1. LiTaO3 (space group R3c), LiNbO3-type structure, in compression along [2-1-10], other stresses relaxed: r2SCAN distance between the Ta-O neighbours that the load stretches most (at 18% compressive strain) 2.489 Å